Computed values

Task: estimate the r2SCAN result for a C-on-Ga substitution (C$_{\mathrm{Ga}}$) in gallium arsenide (GaAs) (q = -1).
Answer: isotropic on-site force constant of C 7.9 eV/Å²

Q: What does HSE06 give for a Si dangling bond (backed by three O) with added F near the interface of SiO2 on Si(110) (within non-crystalline SiO$_2$, 4.3 Å from interface no. 2) (remark: one site in one model; the site was built around H, so may be tight; a lower structure may be missing; not checked against measurements)?
A: The energy required to remove the F atom to a free neutral atom at fixed defect charge 0 is 6.91 eV, the energy required to remove F as a free atom with E$_F$ at the top of the Si valence band is 6.06 eV, the E$_{bind}$ (isolated F atom reference, E$_F$ = E$_V$ + E$_g$/2 of Si, > 0 if bound) is 6.63 eV and the E$_{bind}$ (isolated F atom reference, E$_F$ = E$_{CBM}$(Si), > 0 if bound) is 6.91 eV.

Task: estimate the RPBE-D3//r2SCAN+rVV10 result for NO adsorbate on Si(111) with a complete Si–H termination layer (undissociated, 0.87 molecules/nm²) (remark: not checked against measurements; at best metastable, as a reacted form is lower in r2SCAN+rVV10).
Answer: ΔE$_{ads}$ (negative means binding) -0.09 eV

Q: What does transition-state theory on ωB97M-V//r2SCAN+rVV10 give for the reaction O-H* + Ru(EtCp)2 → O-Ru(EtCp)* + EtCpH (Ru(EtCp)2 = bis(ethylcyclopentadienyl)ruthenium) on amorphous Al2O3 with 7.2 OH per nm² (1.11 nm² cell, gas at 10 Pa) (remark: r2SCAN+rVV10 missed its lab check on sticking probabilities; one patch of a glass that a learned potential made; the slab has a lower form)?
A: The log10 of the back-reaction rate constant in s⁻¹ at 250 °C is 8.9 and the log10 of the fraction of impinging molecules that react at 250 °C is -16.9.

Q: What does optB88-vdW//rev-vdW-DF2 give for the reaction Ni(Me-amd)* + H* → Ni* + HMe-amd* on Ni-terminated δ-Ni2Si(100) (axes b < a < c) (HMe-amd: N,N'-dimethylacetamidine, Me-amd: N,N'-dimethylacetamidinate) (remark: the same calculation in rev-vdW-DF2 missed its lab check; the saddle is only one stage's, and another may be higher; DFT didn't follow the whole path)?
A: The activation energy E$_a$ (reference: reactants adsorbed separately) is 0.74 eV.

Q: What does optB88-vdW//rev-vdW-DF2 give for the reaction CH3C(C)C(C)CH3* → CH3C(C)C(C)CH2* + H* on Ru(10-11) (remark: not checked against measurements)?
A: The reaction energy with each species adsorbed separately is 0.19 eV.

Task: estimate the transition-state theory on HSE06-D3(BJ)//r2SCAN+rVV10 (no better than guessing on published processes) result for the initial uptake of bis(ethylcyclopentadienyl)ruthenium after the inhibitor acetic acid (100 Pa; a full layer wherever it stays) on Cu$_2$O(100) representing native copper oxide (bridging OH density 5.6 nm⁻²) versus methyl-functionalized a-SiO$_2$ representing SiOCH (Si-CH$_3$ density 2.8 nm⁻², OH density 1.4 nm⁻²) (under 10 Pa of precursor) (remark: r2SCAN+rVV10 missed its lab check on sticking probabilities; first steps on ideal surfaces, not a film's selectivity; one patch of a glass that a learned potential made; the limits are for a further step that takes 1 s or no time; the slab may have a lower form; this approach missed its lab check on selectivity; uptake on oxidised Cu is rough).
Answer: lower bound on log₁₀(r_Cu,ox/r_SiOCH) for oxidized Cu at 150 °C -19.4, lower bound on log₁₀(r_Cu,ox/r_SiOCH) for oxidized Cu at 250 °C -19.1, lower bound on log₁₀(r_Cu,ox/r_SiOCH) for oxidized Cu at 350 °C -18.7, upper limit of log10 of the uptake rate on oxidized Cu over that on SiOCH at 150 °C -12.1, upper limit of log10 of the uptake rate on oxidized Cu over that on SiOCH at 250 °C -10.7 and upper limit of log10 of the uptake rate on oxidized Cu over that on SiOCH at 350 °C -9.4

Q: What does r2SCAN with spin–orbit coupling + Boltzmann transport with a constant mean free path give for BaPtAs [P213] (r2SCAN structure) (remark: not checked against measurements; without dispersion, so weakly bound layers or chains may lie too far apart)?
A: The transverse orbital magnetoresistance Δρ/ρ at Bλ = 100 T nm (averaged over three axes) is 2.8 %, the transverse orbital magnetoresistance Δρ/ρ at Bλ = 1000 T nm (averaged over three axes) is 130 %, the orbital LMR at B × MFP = 100 T nm (mean of three axes) is 0.41 % and the orbital LMR at B × MFP = 1000 T nm (mean of three axes) is 5.5 %.